Calculated properties

At the r2SCAN level, Al6Cd4O12S in No. 217 shows a ΔH_f of -2.56 eV atom⁻¹. According to r²SCAN+U, TbCrO3 in Pnma has a ΔH_f of -3.24 eV atom⁻¹. At the r2SCAN level, CuZnCr4Se8 in F-43m shows a ΔH_f of -0.78 eV atom⁻¹. Experiment gives Mo3Ge (Pm-3n) a formation enthalpy of -21 kJ/mol, or -0.0544 eV/atom. According to r2SCAN, A15 Mo3Ge in No. 223 has a ΔH_f of -0.15 eV atom⁻¹. At the r²SCAN+rVV10 level, ScTlSe2 in No. 166 shows a ΔH_f of -1.46 eV atom⁻¹. According to r2SCAN, WPb2O5 in No. 12 has a ΔH_f of -1.87 eV atom⁻¹. According to r²SCAN+rVV10, Ge3As2Te6 in No. 160 has a ΔH_f of -0.02 eV atom⁻¹. At the r2SCAN level, Pt4SrP6 in No. 15 shows a ΔH_f of -0.93 eV atom⁻¹. According to r2SCAN, BaCu4S3 in Cmcm has a ΔH_f of -0.79 eV atom⁻¹. At the r²SCAN+U level, CrSrAsO6 in No. 149 shows a ΔH_f of -2.08 eV atom⁻¹. Experiment gives Co2SiO4 (Pnma) a formation enthalpy of -336.2 kcal/mol (298 K). At the r²SCAN+U level, Co2SiO4 in No. 227 shows a ΔH_f of -2.05 eV atom⁻¹. According to r²SCAN+U, Sr3CuFe2O8 in Pmm2 has a ΔH_f of -2.17 eV atom⁻¹. According to r²SCAN+U, O3-CrKO2 has a ΔH_f of -2.13 eV atom⁻¹. According to r²SCAN+rVV10, tetragonal AuCsBr3 perovskite in No. 139 has a ΔH_f of -1.03 eV atom⁻¹. At the r²SCAN+U level, tavorite-type LiNiSO4F shows a ΔH_f of -1.94 eV atom⁻¹. According to r²SCAN+U, CrHoTeO6 in No. 163 has a ΔH_f of -2.42 eV atom⁻¹. At the r2SCAN level, TiPbO4 in No. 109 shows a ΔH_f of -2.07 eV atom⁻¹. According to r2SCAN, Au7P10I in No. 162 has a ΔH_f of -0.19 eV atom⁻¹. At the r²SCAN+rVV10 level, AlAgGeTe4 in No. 82 shows a ΔH_f of -0.25 eV atom⁻¹. According to r2SCAN, MgBiO3 in No. 62 has a ΔH_f of -1.77 eV atom⁻¹. At the r²SCAN+rVV10 level, FeRb3S3 in No. 14 shows a ΔH_f of -1.19 eV atom⁻¹. According to r2SCAN, Ca2P2Se6 in No. 14 has a ΔH_f of -1.06 eV atom⁻¹. Measurements on BaCl2Ba(OH)2(H2O)4 (phase not stated) find a formation enthalpy of -1.5741 eV/atom (298 K). At the r²SCAN+rVV10 level, Ba(OH)Cl·2H2O in No. 129 shows a ΔH_f of -1.63 eV atom⁻¹. At the r2SCAN level, EuHg2 in P6/mmm shows a ΔH_f of -0.55 eV atom⁻¹.